First-principles data

DFT-r2SCAN run on monoclinic Li₃Y(BO₃)₂ (space group #14) finished: electron effective mass along b = 0.61 m_0, electron effective mass m* along a direction tilted 5° from the reciprocal axis a* = 0.65 m_0, effective electron mass at 5° to the c direction = 0.77 m_0